{"compound": "wurtzite AlN", "space_group": "P63mc", "system": "(11-20) surface, 9.3 Å film", "method": "PBE+D2", "ionization potential [eV]": 5.84, "experiment": "AlN (P63mc): ionisation energy = 9.5 eV (air-exposed epitaxial film, unchanged after sputter and anneal, synchrotron ARUPS)"}
{"compound": "CdP2SnS6", "space_group": "R-3", "system": "isolated sheet, layer count 1", "method": "PBE+D2", "ionization potential [eV]": 5.71}
{"compound": "ordered In0.75Ga0.25As", "space_group": "Cm", "system": "(010)-oriented surface, t_film = 10.6 Å", "method": "vdW-DF-cx", "ionization potential [eV]": 4.83}
{"compound": "Sb2STe2", "system": "sheet", "method": "PBE+D3(BJ)", "ionization potential [eV]": 5.05}